At the r²SCAN level, Au_Ga in beta-gallium(III) oxide in C2/m (ground-state structure at each charge state q) (remark: not checked against measurements) shows a relaxation volume (charge +1, Fermi level at the valence band top) of 6.2 Å³ and a relaxation volume (charge +1, Fermi level at the conduction band bottom) of 13.4 Å³.

According to HSE, migration of the lithium interstitial in InGaZnO4 (IGZO) in P2/m (with its cations ordered, path: the lowest for long-range travel along one line, charge +1) (remark: a rival form or path lies close; not checked against measurements) has a migration volume (positive if pressure raises the barrier) of 2.7 Å³, a slope of the migration barrier with tensile biaxial strain in the (001) plane of 0 meV/% and a slope of the migration barrier with tensile strain under uniaxial stress along [100] of -40 meV/%.

According to PBEsol at r²SCAN's lattice, the F_O-C_Si associate in α-quartz silica (charge 0, C1 symmetry, local vibrational mode: the 3rd highest of 4, in a phonon gap) (remark: its lab check passed, but had no case like this; may lie within the host's longitudinal optical band) has a harmonic wavenumber of 890 cm-1.

According to PBE0-D3(BJ)//ωB97X-D3(BJ), the gas-phase dissociative electron attachment e⁻ + AlH2Ph → AlHPh + H⁻ (remark: not checked against measurements) has a thermochemical threshold energy at 0 K of 2.83 eV.

According to transition-state theory on HSE06-D3(BJ)//r²SCAN+rVV10, the reaction O-H* + Mo(PhEt)2 → O-Mo(PhEt)(PhEt·H)* (Mo(PhEt)2 = bis(ethylbenzene)molybdenum) at a full inhibitor layer of bis(dimethylamino)dimethylsilane (bound by SiMe2(NMe2)2 + H* → SiC4H12N* + C2H7N; 1.8 per nm²), less one molecule per cell, on amorphous Al2O3 with 7.2 OH per nm² (1.11 nm² cell, gas at 10 Pa) (remark: not checked against measurements; an unconfirmed saddle; one patch of a glass that a learned potential made; the slab has a lower form; with estimated vibrations) has a log10 of the reverse rate constant in s⁻¹ (250 °C) of 9.7.

According to r²SCAN on r²SCAN+rVV10 geometries, an O atom (bonded to O, and to 2 Rh of the surface) of intact adsorbed O2 on pristine Rh(111) (surface coverage 1.01 nm⁻²) has a Bader charge of O (ground state) of -0.40 e, a Bader charge of O (with the core hole, counting its charge) of -0.34 e and an adsorbate's gain of Bader electrons with the core hole (which overstates the charge transfer) of 0.86.

At the GGA-PBEsol level, polar orthorhombic (Pca2_1) HfO2, Si on 6.25% of cation sites, uncompensated O vacancies on 3.12% of O sites (unstressed, disorder represented by a single Hf30Si2O62 quasirandom cell) (remark: not checked against measurements) shows a Hill bulk modulus of 210 GPa and a Hill shear modulus of 99 GPa.

At the ωB97M-V//ωB97X-D3(BJ) level, the reactant complex of the gas-phase reaction Hf(MeCp)2(CH3)2 + HOSiH2OSiH2OH → Hf(OSiH2OSiH2OH)(MeCp)(CH3)2 + MeCpH (singlet; path: direct proton transfer from the second OH; second reactant: a molecular model of a pair of neighbouring silanols; surface modeled: silica; MeCpH: 1-methylcyclopentadiene) (remark: not checked against measurements) shows an enthalpy at 298 K relative to the separated reactants of -31.9 kJ/mol.

According to r²SCAN on HSE06 geometries, a vacancy of As in zinc-blende GaAs in F-43m (charge 0, spin 1/2, about Cs symmetry, nucleus: As with 4 Ga at 2.45 to 2.49 Å, 2.49 Å from the atom with the most spin) (remark: this charge is never the stable one; the isotropic part lacks core polarization; in a test radical the isotropic part was over 25% off the all-electron value) has an isotropic ⁷⁵As hyperfine coupling a of 112 MHz and an axial ⁷⁵As hyperfine coupling b (A∥ = a + 2b) of 14.4 MHz.

At the B2GP-PLYP-D3(BJ)//ωB97X-D3(BJ) level, electron ionization of gaseous SbCl with loss of a neutral chlorine atom to leave Sb⁺ + 2e⁻ (remark: not checked against measurements; an atom's spin-orbit lowering may be too small) shows a thermochemical threshold energy at 0 K of 11.68 eV.

According to r²SCAN+rVV10, Na_W in 2H-tungsten disulfide (remark: the spin is unsure) has a unpaired electrons (charge 0) of 1, a unpaired electrons (charge -2) of 1, a local moment on the Na atom (charge 0, in its PAW sphere) of 0.00 μB and a local moment on the Na atom (charge -2, in its PAW sphere) of 0.00 μB.

According to r²SCAN+rVV10, a lone copper (Cu) atom on free-standing monolayer hexagonal BN with a single B vacancy whose 3 surrounding atoms are O-substituted (landing site, 71 atoms in the sheet supercell) has a highest filled level relative to the vacuum (on the atom's side) of -3.68 eV and a lowest empty level relative to the vacuum (on the atom's side) of -2.15 eV.

At the HSE level, N_i in bixbyite indium(III) oxide in Ia-3 (ground-state structure at each charge state q) (remark: the supercell may bias an open shell's anisotropy; not checked against measurements) shows a change in formation energy at a hydrostatic volume change of -1.5% (charge +1, Fermi level at the valence band top) of 172 meV, a change in formation energy at a hydrostatic volume change of +1.5% (charge +1, Fermi level at the valence band top) of -168 meV, a change in formation energy at -2% biaxial strain in the (001) plane in the most favourable orientation (charge +1, Fermi level at the valence band top) of 216 meV, a change in formation energy at +2% biaxial strain in the (001) plane in the most favourable orientation (charge +1, Fermi level at the valence band top) of -244 meV, a change in formation energy at -1% strain under uniaxial stress along [110] in the most favourable orientation (charge +1, Fermi level at the valence band top) of 6 meV and a change in formation energy at +1% strain under uniaxial stress along [110] in the most favourable orientation (charge +1, Fermi level at the valence band top) of -86 meV.

At the r²SCAN+rVV10 in VASP level, tBuOH adsorbed on Ru(0001), with a full layer of H in fcc hollows (molecularly adsorbed at 0.99 per nm²) (remark: not checked against measurements) shows an adsorption energy (negative if bound) of -0.44 eV.

At the RPBE//r²SCAN+rVV10 level, an inhibitor layer of HCOOH (bound by HCOOH → CHO2* + ½ H2) on bare Mo(110) surface (A = 1.54 nm² per cell) (remark: r2SCAN+rVV10 missed its lab check on layers' densities and losses; the full layer is bonded otherwise than a lone molecule) shows a saturation coverage (until sites run out or further molecules gain over 1.7 eV less than the first) of 7.2 molecules per nm².

According to rev-vdW-DF2, a single Mo adatom on bare CoSi2(111), ending in a Si-Co-Si trilayer (remark: the same calculation in r2SCAN+rVV10 missed its lab check on barriers) has a hopping diffusion barrier in the easiest direction of 2.471 eV.